First-principles data

When tetragonal PdUSb2 in No. 129 is calculated with HSE06, the volume is 23 Å^3/atom.
We ran WC on W3Cr2 in P4/mmm and found that its DOS near E_F (about ±0.2 eV) is 0.608 states/eV per atom.
We ran HSE06 on rhombohedral CuLaF6 in No. 166 (using the AcCuF6 cell parameters) and found that its magnetization M is 0.2 μ_B/atom.
We ran PBEsol on trigonal Bi4Cd5Sr in No. 164 (+1% [11-20] uniaxial strain) and found that its volume is 30 Å^3/atom.